Simulation summary

PBE+D3(BJ) gives trigonal Mo1 S1 Te3 V1 (P3m1) a density of states within about 0.4 eV of the Fermi energy of 0.476 states/eV per atom, a spin polarisation near the Fermi level of -23.33 % and a highest spin magnetic moment among all atomic sites of 0.673 μB.
PBE gives orthorhombic Ge2 Si2 Ti1 Zr1 (F222) a density of states within about 0.4 eV of the Fermi energy of 0.370 states/eV per atom.
r2SCAN predicts that neutral Si on the Ni site in rhombohedral Co1 Ni1 Si4 (R-3m) (24-atom cell) has a density of states within about 0.4 eV of the Fermi energy of 0.237 states/eV per atom.
PBE gives a neutral Sn vacancy (site 1 of 3) in SnSiGe2 (Pm) (24-atom cell) a density of states within about 0.4 eV of the Fermi energy of 0.281 states/eV per atom.
SCAN predicts that Ga at a substitutional site in hexagonal close-packed lithium (1 in 36) has a density of states within about 0.4 eV of the Fermi energy of 0.416 states/eV per atom.
PBE gives a neutral Li-on-Ag antisite in Li2AgIn2 (R3m) (35-atom cell) a density of states within about 0.4 eV of the Fermi energy of 0.231 states/eV per atom.
PBE predicts that Ga substituting for Si (site 2 of 4) in PtPdSi2 (Cc) (12.5% Ga) has a density of states within about 0.4 eV of the Fermi energy of 0.252 states/eV per atom.
PBEsol gives a N dopant on a C site in a sheet of C1 Nb2 S2 (14.3% N) a density of states within about 0.4 eV of the Fermi energy of 0.295 states/eV per atom.
PBE gives a Fe dopant on a Pt site in orthorhombic Ni1 Pt1 Si2 (Pmn21) (12.5% Fe) a density of states within about 0.4 eV of the Fermi energy of 0.309 states/eV per atom.
rev-vdW-DF2 gives a Sb dopant on a Sn site in monoclinic Pt1 Sn1 Te4 (P2/m) (1 in 4) a density of states within about 0.4 eV of the Fermi energy of 0.424 states/eV per atom.
LAK gives cubic Au1 Cd1 Li2 (Fm-3m) a density of states within about 0.4 eV of the Fermi energy of 0.306 states/eV per atom.
r2SCAN+rVV10 gives orthorhombic B4 Cd1 Sn1 (Pmmm) a density of states within about 0.4 eV of the Fermi energy of 0.273 states/eV per atom.
LDA predicts that a Pb dopant on a Sn site in Ti2CSn MAX phase (1 in 8) has a density of states within about 0.4 eV of the Fermi energy of 0.493 states/eV per atom.
rev-vdW-DF2 predicts that neutral Sb on the Te site (site 4 of 5) in trigonal Al1 Bi1 Sb2 Te5 (P3m1) (36-atom cell) (remark: doubtful: the average over energy may be far from the value at the Fermi level itself, and can even change the other way) has a density of states within about 0.4 eV of the Fermi energy of 0.303 states/eV per atom.
PBEsol predicts that In substituting for Al in V2AlC MAX phase (P63/mmc) (1 in 8) has a density of states within about 0.4 eV of the Fermi energy of 0.570 states/eV per atom.
r2SCAN gives a Sb dopant on a Sn site (next to 4 Si) in trigonal Ge1 Si1 Sn1 (P3m1) (1 in 8) a density of states within about 0.4 eV of the Fermi energy of 0.202 states/eV per atom.
PBEsol predicts that In substituting for Ni in hexagonal NiSe (P63/mmc) (1 in 16) has a density of states within about 0.4 eV of the Fermi energy of 0.643 states/eV per atom.
r2SCAN gives monoclinic Nb1 Se8 W3 (Pm) a density of states within about 0.4 eV of the Fermi energy of 0.340 states/eV per atom.
rSCAN predicts that an O dopant on a N site (site 1 of 2) in orthorhombic Hf1 N3 Zr2 (Immm) (16.7% O) has a density of states within about 0.4 eV of the Fermi energy of 0.335 states/eV per atom.
PBE+D3(BJ) gives hexagonal Ge4 Li9 (P63/mmc) a density of states within about 0.4 eV of the Fermi energy of 0.207 states/eV per atom.
SCAN predicts that C40 niobium disilicide has a density of states within about 0.4 eV of the Fermi energy of 0.304 states/eV per atom.
r2SCAN+D3(BJ)-ATM gives the neutral Y vacancy in tetragonal Bi1 O2 Y2 (I4/mmm) (25-atom cell) a density of states within about 0.4 eV of the Fermi energy of 0.225 states/eV per atom.
LDA gives a Pb dopant on an In site in antiperovskite Sc3InN (Pm-3m) (12.5% Pb) a density of states within about 0.4 eV of the Fermi energy of 0.487 states/eV per atom.
SCAN gives Co2Al5 (P63/mmc) (remark: doubtful: the average over energy may be far from the value at the Fermi level itself, and can even change the other way) a density of states within about 0.4 eV of the Fermi energy of 0.260 states/eV per atom.